## MoNbS4 (space group P2/m, #10)
PBE+D3(BJ) results
D(E) averaged from about 0.2 eV below to about 0.2 eV above E_F: 0.509 states/eV per atom

## VSSe (space group P-6m2, #187), AFM stacking of FM (0001) layers
PBE+D3(BJ) results
D(E) averaged from about 0.2 eV below to about 0.2 eV above E_F: 0.523 states/eV per atom
spin polarisation of the electronic states near the Fermi level: 39.80 %
max. atomic spin moment m_s: 0.755 μB
energy relative to the ferromagnetically initialized configuration: 3.57 meV per V atom

## TiWO4 (space group I-4m2, #119)
rSCAN results
D(E) averaged from about 0.2 eV below to about 0.2 eV above E_F: 0.303 states/eV per atom

## LaBiTi2O6 (space group P3m1), at 2.5 GPa
DFT-PBE results
remark: doubtful
D(E) averaged from about 0.2 eV below to about 0.2 eV above E_F: 0.195 states/eV per atom